Calculated properties

| Compound | Space group | Case | Theory | Remark | Result |
|---|---|---|---|---|---|
| tetragonal ZrNbSi2As2 | P4mm, No. 99 | W_{Zr} center, 1 out of 4 | r2SCAN+SOC | - | DOS within ~0.4 eV of EF 0.253 states/eV per atom |
| Sr2Zn4Ga3Ge | C222 | Al substituting for Ga (4-fold site), 1 in 9 | GGA-PBEsol | - | DOS within ~0.4 eV of EF 0.350 states/eV per atom |
| TiFeCoSn | F-43m | - | DFT-LDA | - | DOS within ~0.4 eV of EF 0.710 states/eV per atom; DOS spin polarization near EF 35.55 %; largest on-site spin moment 0.650 μB |
| 2H-NbSe2 | P63/mmc | Sc substituting for Nb, 25% Sc | HSE06+D3(BJ) | - | DOS within ~0.4 eV of EF 0.621 states/eV per atom |
| monoclinic Sn3Ge7Si2 | C2, No. 5 | - | HSE12s | - | DOS within ~0.4 eV of EF 0.021 states/eV per atom |
| Cr23C6-type Fe23B6 | - | O_{B} center, 1 out of 6 | DFT-LDA | - | DOS within ~0.4 eV of EF 1.236 states/eV per atom; DOS spin polarization near EF 9.90 %; total spin magnetic moment of the cell 43.41 μB; largest on-site spin moment 2.459 μB |
| Mo | - | - | r²SCAN | - | DOS within ~0.4 eV of EF 0.619 states/eV per atom |
| 9R-BaRuO3 | R-3m | Mg substituting for Ru (site 2 of 2), 1 in 6 | GGA-PBEsol | doubtful: the average over energy may be far from the value at the Fermi level itself, and can even change the other way | DOS within ~0.4 eV of EF 0.586 states/eV per atom |
| tetragonal Sr2AuZn4Sn3 | P-4m2, No. 115 | neutral V_{Zn} center (site 3 of 3), 30-atom host supercell | GGA-PBEsol | - | DOS within ~0.4 eV of EF 0.360 states/eV per atom |
| triclinic Ta2V2C3 | P-1, No. 2 | Hf_{Ta} center, 1 out of 10 | r²SCAN | - | DOS within ~0.4 eV of EF 0.477 states/eV per atom |
| Bi3Te2Se2 | C2/m | Br substituting for Se, 16.7% Br | MS-B86bl | - | DOS within ~0.4 eV of EF 0.399 states/eV per atom |
| hexagonal Fe3Al2Ge | P6_3/mmc, No. 194 | Cu_{Fe} center, 1 out of 18 | GGA-PBEsol | - | DOS within ~0.4 eV of EF 0.592 states/eV per atom; DOS spin polarization near EF -40.14 %; total spin magnetic moment of the cell 23.74 μB; largest on-site spin moment 1.605 μB |
| tetragonal HfPt9Zn2 | P4/mmm, No. 123 | neutral V_{Pt} center (site 4 of 4), 24-atom host supercell | HISS | - | DOS within ~0.4 eV of EF 0.490 states/eV per atom |
| cubic TiCr2Mn | F-43m, No. 216 | neutral Mn_{Cr} center (next to 4 Cr and 4 Mn), 32-atom host supercell | r²SCAN | - | DOS within ~0.4 eV of EF 0.703 states/eV per atom |
| orthorhombic ordered Ba0.5Sr0.5Ge | Pmc2_1, No. 26 | K_{Ba} center, 1 out of 8 | HSEsol | - | DOS within ~0.4 eV of EF 0.249 states/eV per atom |
| Y2Pt4InGa | P-3m1 | Zn substituting for Pt (next to 3 Ga, 4 Pt and 4 Y), 25% Zn | r²SCAN | - | DOS within ~0.4 eV of EF 0.398 states/eV per atom |
| Sn5Ge8Si | Imm2 | - | DFT-LDA | - | DOS within ~0.4 eV of EF 0.074 states/eV per atom |
| SrSi6 | Cmcm | Al substituting for Si (site 2 of 3), 1 in 36 | HSE | - | DOS within ~0.4 eV of EF 0.220 states/eV per atom |
| trigonal TaPt2SSe5 | P3m1, No. 156 | neutral Ta_{i} center, 36-atom host supercell | rev-vdW-DF2 | - | DOS within ~0.4 eV of EF 0.383 states/eV per atom |
| rhombohedral Sc2Pt3Al | R-3m, No. 166 | - | r²SCAN | - | DOS within ~0.4 eV of EF 0.497 states/eV per atom |
| tetragonal Cr4AgZnSe8 | I-4m2, No. 119 | Bi_{Se} center (next to 1 Ag and 3 Cr), 1 out of 16 | GGA-PBEsol | - | DOS within ~0.4 eV of EF 0.353 states/eV per atom; DOS spin polarization near EF 41.13 %; total spin magnetic moment of the cell 22.6 μB; largest on-site spin moment 2.870 μB |
| tetragonal LaNb2Al4 | I4/mmm, No. 139 | - | HSE | - | DOS within ~0.4 eV of EF 0.561 states/eV per atom |
| CdI2-type ZrTe2 | - | - | optB88-vdW | - | DOS within ~0.4 eV of EF 0.297 states/eV per atom |
| cubic ZnCr2Te4 | Fd-3m, No. 227 | neutral Zn_{i} center, 28-atom host supercell | optB88-vdW | - | DOS within ~0.4 eV of EF 0.289 states/eV per atom; DOS spin polarization near EF 76.93 %; total spin magnetic moment of the cell 25.75 μB; largest on-site spin moment 3.555 μB |
| rhombohedral CeC3O6H3 | R3m, No. 160 | neutral V_{H} center, 26-atom host supercell | GGA-PBEsol | doubtful | DOS within ~0.4 eV of EF 0.579 states/eV per atom; DOS spin polarization near EF 92.00 %; total spin magnetic moment of the cell 1 μB |
| monoclinic Ni2CuAl3 | P2_1/m, No. 11 | neutral Cu_{Ni} center (site 1 of 2), 24-atom host supercell | HISS | - | DOS within ~0.4 eV of EF 0.199 states/eV per atom |
| orthorhombic MnB | Cmcm, No. 63 | Rh_{Mn} center, 1 out of 12 | GGA-PBEsol | - | DOS within ~0.4 eV of EF 0.623 states/eV per atom; DOS spin polarization near EF 17.23 %; total spin magnetic moment of the cell 18.3 μB; largest on-site spin moment 1.850 μB |
| Au2Ag3 | C2/m | neutral B interstitial, 30-atom cell | HSEsol | - | DOS within ~0.4 eV of EF 0.241 states/eV per atom |
| rhombohedral Y2Ir3Rh | R-3m, No. 166 | - | GGA-PBEsol | - | DOS within ~0.4 eV of EF 0.722 states/eV per atom; VRH shear modulus G 89.90 GPa; VRH-averaged elastic modulus E 235.6 GPa; elastic constant C11 342.7 GPa; elastic constant C12 158.9 GPa; elastic constant C13 129.2 GPa |
| CuAl2-type Ta2Ni | I4/mcm | In substituting for Ta, 1 in 16 | GGA-PBEsol | - | DOS within ~0.4 eV of EF 0.891 states/eV per atom |
| tetragonal Li2CaZrAs4 | P4mm, No. 99 | Mg_{Li} center, x_Mg = 12.5% | r²SCAN | - | DOS within ~0.4 eV of EF 0.226 states/eV per atom |
| tetragonal MgPd5Te | P4/mmm, No. 123 | - | r²SCAN | - | DOS within ~0.4 eV of EF 0.287 states/eV per atom |